BaBiO4B (C2/m)
functional: r2SCAN
electron effective mass m_e* at 2° from the (001) normal: 0.47 mₑ
b-axis electron effective mass: 1.1 mₑ
electron effective mass at 2° from the a axis: 1.6 mₑ

Cu3Pd3Mg2 (Pmmm)
functional: r2SCAN
DOS(E_F): 0.21 per eV per atom

La2Au7Al3 (P2/m)
functional: r2SCAN
volume per atom: 20.2 Å3/atom

Ba(ClO4)2·3H2O (P63/m)
functional: r2SCAN
electron mass m* in the basal (ab) plane: 0.60 mₑ
electron m* (∥ c): 0.49 mₑ